Simulation summary

DD-r2SCANH run on TlGaSSe in C2/m, No. 12, uniaxial [100] strain of -1.5% finished: calculated band gap = 0.9 eV
HSE12s run on VGaF6 in R-3, No. 148 finished: calculated band gap = 5.0 eV
DFT-PBEsol run on W2IrRh in P4/mmm finished: calculated band gap = 0.0 eV
DFT (r2SCAN) run on Rb2InLaS4 in P2/m, No. 10 finished: calculated band gap = 1.7 eV
hybrid DFT (HSE06) run on weberite-type La3TaO7 in Cmcm, No. 63, uniaxial [100] strain of +1% finished: calculated band gap = 5.0 eV [expt.: unstrained La3TaO7 (orthorhombic weberite, Cmcm): band gap = 4.6 eV]
HSEsol run on BaCu2 in P6/mmm, No. 191, keeping the BaAu2 lattice finished: calculated band gap = 0.0 eV
DFT (LDA) run on HfTi2Ga3 in P-3m1 finished: calculated band gap = 0.0 eV
hybrid DFT (HSE06) run on Ta2VAlN2 in P4/nmm, No. 129 finished: calculated band gap = 0.0 eV
DFT-PBEsol run on PdPtIn2 in Fm-3m finished: calculated band gap = 0.0 eV
hybrid DFT (HSE06) run on Rb2CdF2Cl2 in I4/mmm, No. 139 finished: calculated band gap = 5.3 eV
HSE03+SOC run on C49 hafnium digermanide, uniaxial [001] strain of -2% finished: calculated band gap = 0.0 eV [expt.: unstrained HfGe2 (Cmcm): band gap = 0 eV (a metal, no gap)]
r2SCAN+D3(BJ) run on ZnInGaTe4 in I-4, No. 82 finished: calculated band gap = 1.5 eV
rMS-RPBEl run on BaRu2Cd in R-3m finished: calculated band gap = 0.0 eV
N12-SX run on germanium (Ge) in Cmcm, No. 63 finished: calculated band gap = 0.8 eV
DFT (LDA) run on Cu2ZrP2 in P-3m1, No. 164, keeping the Cu2ZrAs2 lattice finished: calculated band gap = 0.0 eV
RS-DDH run on CsBrF2 in R-3m, No. 166, under biaxial strain of -1.5% in the (0001) plane finished: calculated band gap = 6.7 eV
vdW-DF2 run on lithium aluminum disulfide (LiAlS2) in R-3m, No. 166 finished: calculated band gap = 2.0 eV
DFT (LDA) run on Zr2RhHg in P4/mmm, No. 123 finished: calculated band gap = 0.0 eV
DFT-PBEsol run on Si3Ge2Sn in I-4m2, +1.2% uniaxial strain along [001] (remark: doubtful: the gap is so narrow that the bands may be crossed or inverted) finished: calculated band gap = 0.1 eV
r2SCANh run on RbNbSe3 in Cmc2_1, No. 36 finished: calculated band gap = 0.5 eV
optB88-vdW run on PbIn2S2Te2 in R3m, No. 160 finished: calculated band gap = 0.0 eV
r2SCAN+SOC run on BaZnSnSi2 in I-4m2, No. 119, keeping the BaZnAlSi2 lattice finished: calculated band gap = 0.0 eV
WC run on InB2AlP4 in Pm (remark: doubtful: the gap is so narrow that the bands may be crossed or inverted) finished: calculated band gap = 0.1 eV
hybrid DFT (HSE06) run on InAl4PAs4 in R3m, +1.5% uniaxial strain along [0001] finished: calculated band gap = 1.4 eV